Calculated properties

an adsorbed Au monomer on compressively strained Ir(111) (1.5%, biaxial) was studied in r²SCAN+rVV10, where its shortest distance to an Ir atom at the most stable adsorption site equals 2.68 Å, its adatom height at the lowest-energy site, relative to the outermost atom of the clean surface equals 2.18 Å, its atoms-in-molecules (AIM) charge at the lowest-energy site equals -0.06 e, its adatom local spin magnetic moment, magnitude, by Hirshfeld analysis at the energetically most favorable site equals 0.00 Bohr magnetons and its ΔE_hcp-fcc equals 0.073 eV.